| Formula | Symmetry | System | Functional | Remark | Substitution energy [eV] |
|---|---|---|---|---|---|
| delta-AuSn | P63/mmc | cadmium substitutional on gold, 1 in 16 | DFT (PBEsol) | - | 0.53 |
| Y3SeS2 | P-3m1 | lanthanum substitutional on yttrium (next to 6 S), 1 in 12 | r²SCAN+SOC | - | -0.27 |
| CaFeNiSi2 | I-4m2 | chromium substitutional on iron, 1 in 5 | r2SCAN meta-GGA | - | 0.02 |
| La6Rh2CoAu | R3 | iridium substitutional on rhodium (next to 1 Au and 6 La), 1 in 8 | r2SCAN meta-GGA | - | -0.18 |
| Sb2AsS2 | C2/m | boron substitutional on arsenic, 1 in 6 | r²SCAN+D3(BJ)-ATM+SOC | - | 2.13 |
| AgGeTaO5 | C2/c | sodium substitutional on silver, 1 in 4 | SevenNet-0 (machine-learned potential) | - | -3.34 |
| Ag4Hg3Sn2Se9 | P1 | indium substitutional on mercury (site 1 of 3), 1 in 6 | PET-OMAD-S (machine-learned potential) | - | -0.85 |
| Si7CGe6 | R3 | aluminum substitutional on silicon (site 3 of 3), 1 in 14 | PET-OMAD-S+D3(BJ) (machine-learned potential) | - | 0.53 |
| La3Al4Ge2 | C2/m | Bi substituting for Ge, 1 in 6 | HSE06 hybrid DFT | - | 0.81 |
| Mg2Ga | P63/mmc | indium substitutional on magnesium, 1 in 36 | DFT (PBEsol) | doubtful | -0.15 |
| Y4Se3O2 | C2/m | Te substituting for Se (6-fold site), 1 in 9 | r²SCAN+rVV10+SOC | doubtful: it includes the strain energy of another functional's geometry | 1.63 |
| BaNb4O6 | P4/mmm | strontium substitutional on barium, 1 in 4 | DFT-LDA | doubtful: it includes the strain energy of another functional's geometry | 0.34 |